Calculated properties

* amorphous In-Zn mixed oxide with a molar In-to-Zn ratio of 2:1, Zn atom (bonded to 4 O; 2.83 Å from the defect) at an O vacancy (charge 0; the missing O was bonded to 3 In and 1 Zn; nearest metals In at 2.0 Å, In at 2.1 Å, In at 2.5 Å, Zn at 2.8 Å and In at 3.0 Å): HSE06 on r²SCAN geometries (remark: such values missed their lab check; a learned potential made the glass; it may ionize in a larger cell) ⁶⁷Zn NMR quadrupolar coupling parameter C_Q 22.3 MHz
* amorphous In-Zn mixed oxide with a molar In-to-Zn ratio of 1:3, Zn atom (bonded to 4 O; 2.88 Å from the defect) at interstitial H (charge -1; as a hydroxyl; nearest metals Zn at 2.4 Å, Zn at 2.4 Å, Zn at 2.7 Å, Zn at 2.8 Å and Zn at 2.9 Å): HSE06 on r²SCAN geometries (remark: such values missed their lab check; a learned potential made the glass; it may ionize in a larger cell; metals trap two of the electrons, and in HSE06 such forms are almost never as stable as charge +1; includes a lasting rearrangement of the glass; the sign means little, as η is near 1) ⁶⁷Zn NMR quadrupolar coupling parameter C_Q -16.1 MHz
* amorphous In-Ga-Zn oxide (In:Ga:Zn = 2:1:2), Zn atom (bonded to 4 O; 2.61 Å from the defect) at an O vacancy holding one H (charge +1; as H on metal; the missing O was bonded to 2 In and 1 Zn; nearest metals In at 2.1 Å, Zn at 2.5 Å, Zn at 2.6 Å, In at 2.7 Å and Zn at 3.2 Å): DFT-r2SCAN (remark: such values missed their lab check; a learned potential made the glass) ⁶⁷Zn NMR quadrupolar coupling parameter C_Q -17.6 MHz, quadrupole asymmetry parameter η 0.87
* amorphous In-Zn mixed oxide with a molar In-to-Zn ratio of 1:2, Zn atom (bonded to 4 O; 2.56 Å from the defect) at an O vacancy holding one H (charge -1; as H on metal; the missing O was bonded to 2 In and 2 Zn; nearest metals In at 1.9 Å, Zn at 2.1 Å, Zn at 2.1 Å, In at 2.2 Å and Zn at 3.5 Å): DFT-r2SCAN (remark: such values missed their lab check; a learned potential made the glass; it may ionize in a larger cell; metals trap two of the electrons, and in HSE06 such forms are almost never as stable as charge +1) ⁶⁷Zn NMR quadrupolar coupling parameter C_Q -17.7 MHz, quadrupole asymmetry parameter η 0.38
* amorphous Ga-Zn mixed oxide with a molar Ga-to-Zn ratio of 2:1, Zn atom (bonded to 4 O; 2.88 Å from the defect) at an O vacancy (charge +2; the missing O was bonded to 2 Ga and 1 Zn; nearest metals Ga at 2.0 Å, Ga at 2.4 Å, Zn at 2.9 Å, Ga at 3.0 Å and Zn at 3.7 Å): HSE06 on r²SCAN geometries (remark: such values missed their lab check; a learned potential made the glass; includes a lasting rearrangement of the glass) ⁶⁷Zn NMR quadrupolar coupling parameter C_Q -17.2 MHz
* amorphous In-Zn mixed oxide with a molar In-to-Zn ratio of 1:5, Zn atom (bonded to 4 O; 3.31 Å from the defect) at an O vacancy with one H 2.3 Å away (charge -1; as H on metal; the missing O was bonded to 1 In and 4 Zn; the metals nearest to the vacant site are Zn at 1.5 Å, Zn at 1.7 Å, Zn at 2.0 Å, Zn at 2.4 Å and In at 2.4 Å): LAK on r²SCAN geometries (remark: such values missed their lab check; a learned potential made the glass; it may ionize in a larger cell; metals trap two of the electrons, and in HSE06 such forms are almost never as stable as charge +1) ⁶⁷Zn NMR quadrupolar coupling parameter C_Q -11.0 MHz
* amorphous Ga-Zn mixed oxide with a molar Ga-to-Zn ratio of 1:1, Zn atom (bonded to 4 O; 2.50 Å from the defect) at interstitial H (charge -1; as a hydroxyl; nearest metals Zn at 2.4 Å, Zn at 2.5 Å, Ga at 2.6 Å, Ga at 2.8 Å and Zn at 3.0 Å): HSE06 on r²SCAN geometries (remark: such values missed their lab check; a learned potential made the glass; metals trap two of the electrons; includes a lasting rearrangement of the glass) ⁶⁷Zn NMR quadrupolar coupling parameter C_Q 34.0 MHz
* amorphous Ga-Zn mixed oxide with a molar Ga-to-Zn ratio of 1:2, Zn atom (bonded to 4 O; 3.53 Å from the defect) at an O vacancy (charge 0; the missing O was bonded to 1 Ga and 2 Zn; nearest metals Zn at 1.3 Å, Ga at 1.6 Å, Zn at 1.7 Å, Zn at 3.4 Å and Ga at 3.5 Å): DFT-r2SCAN (remark: such values missed their lab check; a learned potential made the glass) ⁶⁷Zn NMR quadrupolar coupling parameter C_Q 17.1 MHz, quadrupole asymmetry parameter η 0.88
* amorphous In-Ga-Zn oxide (In:Ga:Zn = 1:2:1), Zn atom (bonded to 4 O at 1.87 to 2.02 Å), defect-free, quenched sample 8: LAK on r²SCAN geometries (remark: such values missed their lab check; a learned potential made the glass) ⁶⁷Zn NMR quadrupolar coupling parameter C_Q -22.6 MHz
* amorphous In-Ga-Zn oxide (In:Ga:Zn = 2:1:3), Zn atom (bonded to 4 O; 3.82 Å from the defect) (the higher in coupling of 2 such) at interstitial H (charge +1; as a hydroxyl; nearest metals Ga at 2.4 Å, In at 2.5 Å, Zn at 2.6 Å, Zn at 2.7 Å and In at 3.2 Å): DFT-r2SCAN (remark: such values missed their lab check; a learned potential made the glass; includes a lasting rearrangement of the glass) ⁶⁷Zn NMR quadrupolar coupling parameter C_Q 32.7 MHz, quadrupole asymmetry parameter η 0.55
* non-crystalline InGaZnO$_4$, Zn atom (bonded to 5 O; 3.68 Å from the defect) at an O vacancy with one H 2.4 Å away (charge -1; as H on metal; the missing O was bonded to 3 In and 1 Ga; the metals nearest to the vacant site are Ga at 1.4 Å, In at 1.9 Å, In at 2.1 Å, In at 2.5 Å and Ga at 3.4 Å): DFT-r2SCAN (remark: such values missed their lab check; a learned potential made the glass; it may ionize in a larger cell; metals trap two of the electrons, and in HSE06 such forms are almost never as stable as charge +1) ⁶⁷Zn NMR quadrupolar coupling parameter C_Q 28.4 MHz, quadrupole asymmetry parameter η 0.53
* amorphous In-Ga-Zn-O (In:Ga:Zn = 1:1:4), Zn atom (bonded to 4 O; 3.88 Å from the defect) at an O vacancy (charge +2; the missing O was bonded to 1 In and 2 Zn; nearest metals Zn at 1.9 Å, Zn at 2.2 Å, Zn at 2.6 Å, In at 3.0 Å and In at 3.4 Å): HSE06 on r²SCAN geometries (remark: such values missed their lab check; a learned potential made the glass) ⁶⁷Zn NMR quadrupolar coupling parameter C_Q -15.9 MHz
* amorphous In-Ga-Zn-O (In:Ga:Zn = 1:1:2), Zn atom (bonded to 4 O; 3.28 Å from the defect) at an O vacancy holding one H (charge +1; as H on metal; the missing O was bonded to 1 Ga and 3 Zn; nearest metals Zn at 1.8 Å, Zn at 1.8 Å, Zn at 2.2 Å, Ga at 2.7 Å and Zn at 3.3 Å): DFT-r2SCAN (remark: such values missed their lab check; a learned potential made the glass) ⁶⁷Zn NMR quadrupolar coupling parameter C_Q -22.2 MHz, quadrupole asymmetry parameter η 0.54
* amorphous In-Ga-Zn oxide (In:Ga:Zn = 1:3:6), Zn atom (bonded to 4 O; 3.27 Å from the defect) at an O vacancy holding one H (charge -1; as H on metal; the missing O was bonded to 1 Ga and 3 Zn; nearest metals Zn at 1.7 Å, Ga at 1.8 Å, Zn at 2.1 Å, Zn at 2.1 Å and Ga at 3.4 Å): HSE06 on r²SCAN geometries (remark: such values missed their lab check; a learned potential made the glass; it may ionize in a larger cell; metals trap two of the electrons, and in HSE06 such forms are almost never as stable as charge +1) ⁶⁷Zn NMR quadrupolar coupling parameter C_Q -18.9 MHz
* amorphous In-Ga-Zn oxide (In:Ga:Zn = 5:1:6), Zn atom (bonded to 5 O; 3.19 Å from the defect) at interstitial H (charge +1; as a hydroxyl; nearest metals In at 2.6 Å, In at 2.6 Å, Zn at 2.7 Å, Zn at 2.7 Å and In at 3.0 Å): HSE06 on r²SCAN geometries (remark: such values missed their lab check; a learned potential made the glass) ⁶⁷Zn NMR quadrupolar coupling parameter C_Q 27.4 MHz
* amorphous Ga-Zn oxide (Ga:Zn = 1:5), Zn atom (neighbours O at 1.97, 2.01 and 2.07 Å; H at 1.62 Å; nearest metal Zn at 2.82 Å; 1.62 Å from the defect) at interstitial H (charge -1; as H on metal; nearest metals Zn at 1.6 Å, Zn at 1.7 Å, Zn at 2.5 Å, Zn at 3.0 Å and Ga at 3.0 Å): HSE06 on r²SCAN geometries (remark: such values missed their lab check; a learned potential made the glass; usually not the lowest form at this charge; includes a lasting rearrangement of the glass) ⁶⁷Zn NMR quadrupolar coupling parameter C_Q -17.7 MHz, quadrupole asymmetry parameter η 0.72
* amorphous In-Zn oxide (In:Zn = 1:1), Zn atom (bonded to 4 O at 1.95 to 2.00 Å) (the lower in coupling of 2 such), defect-free, quenched sample 7: r²SCAN with semicore states (remark: such values missed their lab check; a learned potential made the glass) ⁶⁷Zn NMR quadrupolar coupling parameter C_Q -9.8 MHz
* amorphous In-Ga-Zn-O (In:Ga:Zn = 1:4:1), Zn atom (bonded to 4 O and 1 H; to 5 O without the defect; 1.76 Å from the defect) at an O vacancy holding one H (charge +1; as H on metal; the missing O was bonded to 1 In, 2 Ga and 1 Zn; nearest metals Ga at 1.8 Å, Zn at 2.1 Å, Ga at 2.3 Å, In at 2.4 Å and Ga at 3.5 Å): LAK on r²SCAN geometries (remark: such values missed their lab check; a learned potential made the glass) ⁶⁷Zn NMR quadrupolar coupling parameter C_Q 21.4 MHz
* amorphous In-Ga-Zn-O (In:Ga:Zn = 2:2:1), Zn atom (neighbours O at 1.85, 1.93, 2.03 and 2.15 Å; nearest metal Ga at 2.71 Å; 2.89 Å from the defect) at interstitial H (charge +1; as a hydroxyl; nearest metals In at 2.7 Å, Zn at 2.9 Å, In at 3.0 Å, Zn at 3.0 Å and In at 3.0 Å): HSE06 on r²SCAN geometries (remark: such values missed their lab check; a learned potential made the glass; includes a lasting rearrangement of the glass) ⁶⁷Zn NMR quadrupolar coupling parameter C_Q -34.9 MHz, quadrupole asymmetry parameter η 0.54